RPBE//r²SCAN+rVV10 run on OH-terminated α-cristobalite SiO2(101), 4.9 single SiOH/nm², reaction O-Hf(NEtMe)3* + O → O-Hf(NEtMe)2(NMeCHMe)* + OH (hydrogen abstraction by a radical; following O-H* + Hf(NEtMe)4 → O-Hf(NEtMe)3* + HNEtMe; the grafted Hf is bonded to one O and one OH of the surface), 1.63 nm² surface cell (remark: not checked against measurements) finished: ΔE_rxn from the separated reactants to the separated products = -0.83 eV
DFT (LDA) run on wurtzite AlN with 12.5% Mg and 12.5% Ge on the cation sublattice, no applied stress, one SQS realization with cell contents Al36Mg6Ge6N48, uniformly poled (one domain) (remark: not checked against measurements) finished: piezoelectric stress constant e33 = 1.54 C m⁻², piezoelectric stress constant e31 = -0.63 C m⁻², piezoelectric stress constant e15 = -0.37 C m⁻², e31,f piezoelectric coefficient of a substrate-clamped film = -1.12 C m⁻²
r²SCAN ΔSCF on HSE06 geometries run on amorphous Al2O3 capped with amorphous ZrO2, O atom (bonded to 1 Al at 1.82 Å and 2 Zr at 2.05 to 2.18 Å; 1.7 Å from the defect's centre; 1.3 Å into the amorphous ZrO2 from the interface) at an O vacancy (charge +1; spin moment 1 μB; 1.7 Å into the amorphous ZrO2 from the interface) in a stack (remark: atoms' shifts narrowly missed their lab check; one small model of the interface; the mean of any spin-split line; includes a wider rearrangement of the stack; the carrier is trapped on other atoms nearby) finished: ΔBE(O 1s) vs. the interior mean of defect-free amorphous ZrO2 = 0.35 eV
PBE0-D3(BJ) run on gas-phase reaction AlMe2(iBu) → AlHMe2 + Me2C=CH2 finished: absolute value of the TS imaginary frequency = 611 1/cm, d(C-H) of the breaking bond in the transition state = 1.746 Å, d(Al-C) of the breaking bond in the transition state = 2.119 Å, d(Al-H) of the forming bond in the transition state = 1.668 Å
r²SCAN+rVV10//rev-vdW-DF2 run on the reaction cyclo[C(CH2CH3)(SiH)CHCHCHCH]* → cyclo[C(CH2CH3)(Si)CHCHCHCH]* + H* on Ni-terminated δ-Ni2Si(100) (axes b < a < c) (remark: not checked against measurements) finished: reaction energy with each species adsorbed separately = -0.20 eV
r²SCAN+rVV10 run on bare Ru(0001), Hf atom (bonded to 4 N, and to 2 Ru of the surface) of intact adsorbed Hf(NEtMe)4, coverage 0.63 per nm² finished: minimum Hf–N bond length = 2.09 Å, largest bond length d(Hf–N) = 2.17 Å, minimum adsorbate–substrate bond length d(Hf–Ru) = 2.83 Å, length of the longest bond from hafnium to surface ruthenium = 2.89 Å, perpendicular height above the outermost heavy atom of the adsorbate-free substrate = 2.5 Å
PBEsol on r²SCAN geometries run on aluminum nitride (AlN) (space group P6_3mc), Be_Al at the (10-10) IDB* inversion domain boundary, charge state -1 (remark: not checked against measurements) finished: ΔE_seg (site adjacent to the fault plane, nearest position, negative = segregation favored) = -0.143 eV
HSE06 on r²SCAN geometries run on amorphous InGaZnO4 of low density (5.24 g/cm³), Ga atom (neighbours O at 1.83, 1.85 and 1.94 Å; H at 1.59 Å; nearest metal Ga at 3.02 Å; 1.59 Å from the defect) at an O vacancy holding one H (charge +1; as H on metal; the missing O was bonded to 2 Ga and 1 Zn; nearest metals Ga at 1.8 Å, Zn at 2.0 Å, Ga at 2.7 Å, Zn at 3.1 Å and Zn at 3.6 Å) (remark: such values missed their lab check; a learned potential made the glass) finished: nuclear quadrupole coupling constant C_Q of ⁷¹Ga = 17.2 MHz, asymmetry parameter of the nuclear quadrupole interaction = 0.82
r²SCAN ΔSCF on r²SCAN+rVV10 geometries run on gaseous aluminium trichloride dimer (Al2Cl6), Al atom (bonded to 4 Cl; one of 2 alike), isolated, in vacuum (remark: its lab check passed, but lacked some of these elements) finished: XPS chemical shift of Al 2p3/2 vs. Al bonded to 3 Cl in AlCl3(g) = -0.03 eV, initial-state Al 2p3/2 chemical shift referenced to Al bonded to 3 Cl atoms in the free AlCl3 molecule = 0.27 eV, final-state term of ΔBE(Al 2p3/2) vs. gas-phase AlCl3 (reference Al bonded to 3 Cl) = -0.30 eV
rev-vdW-DF2 with spin-orbit coupling run on 1L-BN on polar 1L-Al2Se3 (α-In2Se3 type), √7×√7 on √3×√3 cells, rotated by 11°, the polar layer strained to fit, the polar layer's dipole towards BN, which lies on its fourfold side (remark: not checked against measurements) finished: VBO (BN − polar layer) = -1.107 eV, BN VB edge position relative to E_vac below the polar layer = -7.839 eV
scalar-relativistic Hartree-Fock run on an isolated pair of neutral Tc and Bi atoms, lowest electronic state found, head-on collision, by centre-of-mass energy (remark: not checked against measurements; lacks spin-orbit coupling, which matters here) finished: closest-approach distance at 3 eV = 2.180 Å, closest-approach distance at 10 eV = 1.895 Å, closest-approach distance at 30 eV = 1.608 Å, closest-approach distance at 100 eV = 1.290 Å
PBEsol on r²SCAN+rVV10 geometries run on short-circuited Pt(001)/PbTiO3(001)/Pt(001) capacitor with a tetragonal P4mm film, 25 cation planes thick, ending in PbO, fcc Pt strained to fit the film, abrupt single-domain model (remark: the same calculation in HSE06 missed its lab check) finished: electron barrier Φe at the interface with negative bound polarization charge = 1.05 eV, Φn (P pointing toward the interface) = 0.73 eV, Schottky barrier for holes ΦBp (P away from the contact) = 0.64 eV, p-type Schottky barrier with polarisation pointing towards the interface = 0.96 eV
DFT-r2SCAN run on amorphous In-Ga-O with In:Ga = 1:5, O atom (bonded to 3 Ga at 1.83 to 1.93 Å), quenched sample no. 2, free of defects (remark: such values missed their lab check; a learned potential made the glass) finished: oxygen-17 quadrupolar coupling C_Q = 5.12 MHz, asymmetry parameter of the nuclear quadrupole interaction = 0.60
DFT-PBEsol run on wurtzite-structure ZnO with 8.33% of its cation sites occupied by Cd, zero stress, single Zn44Cd4O48 SQS, lowest-energy unconstrained switching path found, 48 f.u. reversed (remark: not checked against measurements) finished: ΔEsw (switching barrier) = 55.2 meV per formula unit
DD-PBE0 + transition-state theory with r²SCAN prefactors run on O vacancy in amorphous In–Ga–Zn–O with a cation ratio In:Ga:Zn of 2:3:1, 174-atom model no. 3 (remark: a learned potential made the glass; not checked against measurements) finished: Arrhenius Ea of defect diffusivity D, charge +2, 100–400 °C = 1.35 eV, log10 of the diffusion pre-exponential factor D0 in cm²/s, charge state +2, 100 to 400 °C = -2.6
r²SCAN+rVV10 run on BaZrO3 in its perovskite form, coherently strained (111) film, biaxial ε∥ = +2%, R-3c symmetry (remark: not checked against measurements) finished: ECN of Zr = 6, largest zirconium shift from the ideal position = 0.00 Å, largest oxygen shift from the ideal position = 0.06 Å
r²SCAN+rVV10 run on substrate-free HfO2 film 8 cation layers thick, cut parallel to the (111) plane of the monoclinic P21/c crystal, clean slab with optimized in-plane lattice vectors, areas as cleaved (remark: not checked against measurements) finished: effective coordination number (ECoN) of cation layer 1, counted from the surface (average of the two surfaces) = 5.6, effective coordination number (ECoN) of cation layer 2, counted from the surface (average of the two surfaces) = 6.7, effective coordination number (ECoN) of cation layer 3, counted from the surface (average of the two surfaces) = 6.7, effective coordination number (ECoN) of cation layer 4, counted from the surface (average of the two surfaces) = 6.7
RPBE//rev-vdW-DF2 run on reaction Ir(acac)(CO)2* → Ir(CH3C(O)CHC(CH2)O)(CO)2* + H* on Si-terminated IrSi(011) (axes b < a < c), acac: acetylacetonate (remark: this method puts whole depositions too far uphill; a bond is so stretched that an adsorbate may be little more than its pieces) finished: reaction energy with each species adsorbed separately = -0.41 eV
DFT-r2SCAN run on tungsten (W) (space group Im-3m), substitutional Ni atom (remark: the same calculation in PBEsol missed its lab check) finished: isotropic elastic dipole (positive for lattice expansion) = -8.0 eV
optB88-vdW//rev-vdW-DF2 run on an adlayer of N(CH3)2 on Ru/Si-terminated CsCl-type RuSi(110), 0.97 nm² cell (remark: not checked against measurements; the surface itself rearranges; a forced packing, past saturation) finished: adsorbate formation energy, averaged over all adsorbates at 7.2/nm², with respect to CH4(g), NH3(g) and H2(g) = 2.65 eV
r²SCAN+rVV10//rev-vdW-DF2 run on reaction of 1 mol of MoF5 gas with 5/8 mol of Si2H6 gas yielding 1 mol of solid Mo, 5/4 mol of SiF4 gas and 15/8 mol of H2 gas (remark: this method missed its lab check, putting depositions too far uphill) finished: electronic contribution to the reaction energy = -6.15 eV, thermodynamic driving force as ΔG of reaction at 200 °C, each gas at 1 bar = -6.64 eV, thermodynamic driving force as ΔG of reaction at 300 °C, each gas at 1 bar = -6.73 eV, thermodynamic driving force as ΔG of reaction at 400 °C, each gas at 1 bar = -6.83 eV
DFT-r2SCAN run on amorphous In-Ga-Zn oxide (In:Ga:Zn = 1:2:1), O atom (of a hydroxyl; neighbours Ga at 1.88 Å (which has 4 O), Ga at 2.04 Å (5 O); H at 0.966 Å; 0.97 Å from the defect) at interstitial H (charge -1; as a hydroxyl; nearest metals Ga at 2.5 Å, Ga at 2.6 Å, Ga at 2.9 Å, Ga at 3.0 Å and Zn at 3.2 Å) (remark: not checked against measurements; a learned potential made the glass; metals trap two of the electrons, and in HSE06 such forms are almost never as stable as charge +1; without the cell's charged background, about 0.2 eV higher per unit of positive charge; with the core hole its sign may differ) finished: initial-state O 1s core-level shift (CLS) from the mean O binding energy in the defect-free film = 0.93 eV, initial-state O 1s core-level binding energy shift relative to the same atom in the defect-free structure = 0.80 eV
DFT-PBEsol run on TiO2 in the rutile structure, (110) film strained 50% of the way to the lattice of MoO2, space group Imma, the ideal rutile cell's axes a ≤ b (remark: the same calculation in PBEsol on the r2SCAN+rVV10 structure missed its lab check) finished: electronic contribution to the permittivity along a = 6.78, high-frequency dielectric constant along b = 6.78, high-frequency dielectric constant along c = 8.52
PBEsol on r²SCAN geometries run on titanium disilicide (TiSi2) (space group Fddd), Va(Ti) migration, self-diffusion, cell setting with a < b < c (remark: not checked against measurements; an upper bound; activation energies built on it missed their lab check) finished: Em along [011] = 3.85 eV, Em (3D), upper bound = 4.82 eV